DFT results

| Compound | Symmetry | Case | Method | Result | experiment |
|---|---|---|---|---|---|
| monoclinic Sn2Ni3Sb2 | Cm, #8 | -1.6% equibiaxial strain in (001) | DFT-PBEsol | unit cell dimension a 11.93 angstrom; b-axis length 3.967 angstrom; unit-cell parameter c 5.324 angstrom; density 8.915 g/cm^3; mean nearest-neighbor separation 2.545 angstrom; minimum first-shell coordination distance d_min of Ni 2.476 angstrom | - |
| orthorhombic FeCr3Zr2 | Amm2, #38 | - | DFT-PBE | unit cell dimension a 8.089 angstrom; b-axis length 5.077 angstrom; unit-cell parameter c 8.676 angstrom | - |
| orthorhombic ordered Sn0.3Ge0.3Si0.4 | Imm2, #44 | under uniaxial strain of -0.75% in the [010] direction | DFT-PBE | unit cell dimension a 4.147 angstrom; b-axis length 4.147 angstrom; unit-cell parameter c 29.79 angstrom; density 4.449 g/cm^3; mean nearest-neighbor separation 2.508 angstrom; minimum first-shell coordination distance d_min of Sn 2.589 angstrom | - |
| Cd3ZnSe4 | Pm | +1.6% uniaxial strain along [100] | DFT (r2SCAN) | unit cell dimension a 7.076 angstrom; b-axis length 4.219 angstrom; unit-cell parameter c 7.353 angstrom; density 5.436 g/cm^3; mean nearest-neighbor separation 2.563 angstrom; minimum first-shell coordination distance d_min of Zn 2.471 angstrom | - |
| rhombohedral Ga4TeSe2S | R3m, #160 | - | PBE+D3(BJ) | unit cell dimension a 3.814 angstrom; unit-cell parameter c 47.47 angstrom; density 4.968 g/cm^3; mean nearest-neighbor separation 2.466 angstrom; minimum first-shell coordination distance d_min of Ga 2.413 angstrom; longest Ga bond length in the first coordination shell 2.609 angstrom | - |
| orthorhombic Ru2PbSrO6 | Imm2, #44 | - | DFT-PBE | unit cell dimension a 5.594 angstrom; b-axis length 7.897 angstrom; unit-cell parameter c 5.685 angstrom; density 7.842 g/cm^3; mean nearest-neighbor separation 2.111 angstrom | - |
| tetragonal GdCa4Ge2Si | I4/mcm, #140 | - | PBE+U | unit cell dimension a 7.685 angstrom; unit-cell parameter c 14.66 angstrom | - |
| orthorhombic SnCs2Br2I4 | Imm2, #44 | under uniaxial strain of +1.6% in the [001] direction | DFT-PBE | unit cell dimension a 8.408 angstrom; b-axis length 11.71 angstrom; unit-cell parameter c 8.476 angstrom; density 4.188 g/cm^3; mean nearest-neighbor separation 3.106 angstrom; minimum first-shell coordination distance d_min of Cs 4.161 angstrom | - |
| Co4Cu | Cm | - | DFT-PBEsol | unit cell dimension a 9.080 angstrom; b-axis length 2.470 angstrom; unit-cell parameter c 9.403 angstrom; density 9.435 g/cm^3; mean nearest-neighbor separation 2.431 angstrom; β angle of the conventional unit cell 92.83 ° | - |
| NiAgCu2 | P2 | - | DFT-PBEsol | unit cell dimension a 4.452 angstrom; b-axis length 5.281 angstrom; unit-cell parameter c 4.471 angstrom; density 9.786 g/cm^3; mean nearest-neighbor separation 2.579 angstrom; β angle of the conventional unit cell 108.5 ° | - |
| hexagonal Al3Hf3C5 | P63/mmc, #194 | pressurized to 6 GPa | DFT-PBE | unit cell dimension a 3.300 angstrom; unit-cell parameter c 27.18 angstrom; density 8.763 g/cm^3; mean nearest-neighbor separation 2.115 angstrom; minimum first-shell coordination distance d_min of C 1.905 angstrom; longest C bond length in the first coordination shell 2.334 angstrom | - |
| ScBiFe2O6 | C2/m | - | DFT-PBEsol | unit cell dimension a 5.000 angstrom; b-axis length 5.671 angstrom; unit-cell parameter c 7.367 angstrom; density 7.353 g/cm^3; mean nearest-neighbor separation 1.968 angstrom; β angle of the conventional unit cell 93.59 ° | - |
| MgCdSn2O6 | R3 | +1% uniaxial strain along [1-100] | DFT-PBEsol | unit cell dimension a 5.433 angstrom; unit-cell parameter c 14.39 angstrom; density 6.413 g/cm^3; mean nearest-neighbor separation 2.072 angstrom; minimum first-shell coordination distance d_min of Sn 2.046 angstrom; longest Sn bond length in the first coordination shell 2.139 angstrom | - |
| hexagonal silicon(IV) oxide | P6222, #180 | under uniaxial strain of -1.5% in the [0001] direction | DFT-PBE | unit cell dimension a 5.137 angstrom; unit-cell parameter c 5.501 angstrom; density 2.381 g/cm^3; mean nearest-neighbor separation 1.622 angstrom; minimum first-shell coordination distance d_min of Si 1.622 angstrom; longest Si bond length in the first coordination shell 1.622 angstrom | unstrained SiO2 (β-quartz, P6222): a = 5.01, c = 5.47 Å (high-temperature phase), density = 2533 kg/m³ (high-temperature phase) |
| Ag2ZnSnS4 | I-42m | - | DFT (r2SCAN) | unit cell dimension a 5.482 angstrom; unit-cell parameter c 12.18 angstrom; density 4.790 g/cm^3; mean nearest-neighbor separation 2.410 angstrom | a = 5.786, c = 10.829 Å (pirquitasite, stannite type); Ag2ZnSnS4 (pirquitasite, I-4): density = 4.822 g/cm³ (X-ray density, natural mineral) |
| FeAlP2S6 | - | atomically thin sheet | DFT-PBEsol | unit cell dimension a 5.859 angstrom; mean nearest-neighbor separation 2.142 angstrom; height difference Δz between the highest and lowest atoms 3.015 angstrom; minimum first-shell coordination distance d_min of Fe 2.455 angstrom; longest Fe bond length in the first coordination shell 2.455 angstrom | - |